Compound & Symmetry & Method & Result \\
\hline
monoclinic CuAcKO3 & C2/m, #12 & HSE06 hybrid DFT & sizes of the largest moments within atomic spheres (Cu) 0.63 μB \\
monoclinic SrVAs2O8 & C2/m, #12 & HSE06 hybrid DFT & sizes of the largest moments within atomic spheres (V) 0.79 μB \\
orthorhombic Mo2TlO2Cl7 & Pmmn, #59 & HSE06 hybrid DFT & sizes of the largest moments within atomic spheres (Mo) 0.38 μB \\
triclinic Bi3O10As2 & P-1, #2 & HSE06 hybrid DFT & sizes of the largest moments within atomic spheres (O) 0.76 μB \\
monoclinic Ti3NSe3 & P2_1/m, #11 & HSE06 hybrid DFT & sizes of the largest moments within atomic spheres (Ti) 0.48 μB \\
monoclinic Ag2MnFe2P3O12 & C2/c, #15 & HSE06 hybrid DFT & sizes of the largest moments within atomic spheres (Mn) 4.30 μB; sizes of the largest moments within atomic spheres (Fe) 3.79 μB \\
orthorhombic CsO8 & Immm, #71 & HSE06 hybrid DFT & sizes of the largest moments within atomic spheres (O) 0.54 μB \\
YSc3Te2 & C2/m & HSE06 hybrid DFT & sizes of the largest moments within atomic spheres (Sc) 0.32 μB \\
CsKFe2I8 & C2/m & HSE06 hybrid DFT & sizes of the largest moments within atomic spheres (Fe) 3.89 μB; sizes of the largest moments within atomic spheres (I) 0.12 μB \\
monoclinic Ga4FeMgO8 & Cm, #8 & HSE06 hybrid DFT & sizes of the largest moments within atomic spheres (Fe) 3.44 μB \\
monoclinic Mn4RbO8 & C2/m, #12 & HSE06 hybrid DFT & sizes of the largest moments within atomic spheres (Mn) 2.99 μB \\
TiP3O9 & Cc & HSE06 hybrid DFT & sizes of the largest moments within atomic spheres (Ti) 0.73 μB \\